{"compound": "alpha-quartz silica", "space_group": "#154", "system": "nearest-neighbor C_O–Cuᵢ pair, net spin moment: 2 μB for charge +1, 1 μB for charge 0", "method": "DD-r2SCAN", "remark": "the spin is unsure; one vibration describes it poorly; such values missed their lab check", "Huang–Rhys factor S for relaxation in charge state +1 from the geometry of charge state 0": 54, "effective harmonic phonon energy of the q = +1 potential energy curve in the +1/0 configuration coordinate diagram [meV]": 15, "Huang–Rhys factor S for relaxation in charge state 0 from the geometry of charge state +1": 94, "effective harmonic phonon energy of the q = 0 potential energy curve in the +1/0 configuration coordinate diagram [meV]": 12, "emission FWHM at 0 K for electron capture in charge state +1 [eV]": 0.53, "emission FWHM at 0 K for hole capture in charge state 0 [eV]": 0.49}